Calculated properties

PBEsol gives Cd4CaSr3P6 in No. 8 a volume of 23.2 A^3/atom.

r2SCAN+D3(BJ) gives Hf2TaSn2Se10 in C2/m a volume of 25.5 A^3/atom.

PBEsol predicts that Cd6Mg4Se3STe6 in No. 5 has a volume of 31.0 A^3/atom.

r²SCAN gives Mo8Rh4Al3Ni in I4/mmm a volume of 14.6 A^3/atom.

r²SCAN predicts that CdZnSn2As4 in I-4 has a volume of 26.8 A^3/atom.

r²SCAN predicts that IrMnSi2 in No. 12 has a volume of 11.8 A^3/atom.

r2SCAN+D3(BJ) gives VZrS2Se2 in No. 10 a volume of 21.4 A^3/atom.

PBEsol gives Na2Li3RuO4 in C2 a volume of 11.6 A^3/atom.